According to DFT (PBEsol), an isolated sheet of PbSnS2 (-0.75% biaxial strain in its plane) has a CBM effective mass of 0.19 m₀.
According to r2SCAN+rVV10, ScPbPCl2 (P-6m2) has a D_calc of 3.371 g/cm³, an average distance from each atom to its closest neighbor of 2.751 Å, a lattice constant a of 4.226 Å, a c lattice constant of 11.27 Å and a ⟨d_NN⟩ (Cl site, 3-fold coordination) of 2.958 Å.
At the PBEsol+U level, AgInW2O8 (I-4) (remark: doubtful) shows a directionally averaged hole effective mass (harmonic mean) of 8.359 m₀.
According to DFT (PBE), TaNb2CN2 (P-6m2) (+4.5% biaxial strain in the (0001) plane) has a mean density of states in a window of roughly ±0.2 eV centred on E_F of 0.452 states/eV per atom.
According to MEAM (force field), Fe2Co7Ni (P3m1) (+3% biaxial strain in the (0001) plane) has a strain energy of 19.89 meV per atom and a mean in-plane stress (negative in compression) of 8.906 GPa.
At the DFT (PBEsol) level, ordered In0.5Al0.5P0.5Sb0.5 (P-4m2) shows a softest optical mode frequency at q = 0 (negative if unstable) of 45.85 cm^-1.
According to DFT (PBE), LaTiFe4Si4 (C2/m) (+3% uniaxial strain along [010], other dimensions held) has an average distance from each atom to its closest neighbor of 2.390 Å, a minimum first-shell distance around Si of 2.207 Å and a maximum distance from Si to its first-shell neighbors of 2.511 Å.
According to DFT (PBEsol), Ti6ZnSn (P-6m2) (+0.5% biaxial strain in the (11-20) plane) has a lattice constant a of 5.733 Å, a c lattice constant of 4.694 Å, a D_calc of 5.886 g/cm³, an average distance from each atom to its closest neighbor of 2.842 Å, a minimum first-shell distance around Ti of 2.835 Å and a maximum distance from Ti to its first-shell neighbors of 2.893 Å.
According to r2SCAN meta-GGA, wurtzite magnesium oxide (+3% biaxial strain in the (11-20) plane, other dimensions held) has a directionally averaged hole effective mass (harmonic mean) of 1.087 m₀.
At the rSCAN level, ordered PbS0.25Se0.75 (Pmm2) (remark: doubtful) shows a CBM effective mass of 0.16 m₀.
At the vdW-DF-cx level, rock salt germanium carbide (Fm-3m) shows a mean density of states in a window of roughly ±0.2 eV centred on E_F of 0.419 states/eV per atom and a Fermi velocity averaged over the Fermi surface of 6.975 10⁵ m/s.
According to HSE06@PBE, an isolated sheet of SnSb2S2Te2 (-0.5% biaxial strain in its plane) (remark: doubtful) has a CBM depth below vacuum of 4.03 eV.
According to DFT-LDA, In4PBi3 (Amm2) (-0.5% uniaxial strain along [010]) has a lattice constant a of 4.394 Å, a unit cell dimension b of 10.81 Å, a c lattice constant of 8.845 Å, a D_calc of 8.827 g/cm³, an average distance from each atom to its closest neighbor of 2.865 Å and a minimum first-shell distance around P of 2.674 Å.
According to BLYP, ordered Ta0.5Nb0.5W (C2/m) (remark: doubtful: it includes the strain energy of another functional's geometry) has a formation energy from the elements of -0.01 eV/atom.
At the PBE+D3(BJ) level, ordered AlTe0.5Se0.25S0.25 (P3m1) shows a CBM effective mass of 0.60 m₀.
At the DFT-LDA level, Ru2IrNi (P-6m2) shows a cell volume per atom of 12.6 Å^3/atom.
At the MACE-MPA-0 (machine-learned potential) level, ordered In0.5Ga0.5N (P3m1) shows a cell volume per atom of 13.9 Å^3/atom.
At the RPBE level, BiNbSe4 (Cmmm) shows a total density of states (TDOS) at E_F of 0.240 states/eV per atom.
At the r2SCAN+D3(BJ) level, Cd2ZnCl6 (P-3m1) (+4.5% uniaxial strain along [11-20]) shows a strain energy of 4.979 meV per atom and an applied uniaxial stress (σ > 0 for tension) of 1.528 GPa.
At the PET-MAD-S 1.6 (machine-learned potential) level, Pb2CdS3 (P-3m1) shows a softest optical mode frequency at q = 0 (negative if unstable) of 30.09 cm^-1.
At the DFT (PBE) level, ScHfCu2 (P4/mmm) (+1% uniaxial strain along [100]) shows a mean density of states in a window of roughly ±0.2 eV centred on E_F of 1.141 states/eV per atom, a strain energy of 0.251 meV per atom and an applied uniaxial stress (σ > 0 for tension) of 0.503 GPa.
According to GFN1-xTB (tight binding), ordered Si0.5Ge0.5 (Cm) (+0.8% biaxial strain in the (010) plane) has a softest optical mode frequency at q = 0 (negative if unstable) of 77.99 cm^-1.
According to DFT-LDA, rock salt yttrium antimonide (on the lattice of YBi) has a mean density of states in a window of roughly ±0.2 eV centred on E_F of 0.146 states/eV per atom.
According to DFT (PBEsol), SnSi3CGe3 (Amm2) (+2% uniaxial strain along [010]) has a maximum distance from Ge to its first-shell neighbors of 2.662 Å.